Mg2Y4Ge3Sb (Amm2) by PBEsol → mean distance from Sb to its nearest neighbour 2.689 Å
K8Sb5P (Cm) by PBE → mean distance from Sb to its nearest neighbour 2.767 Å, mean distance from P to its nearest neighbour 2.498 Å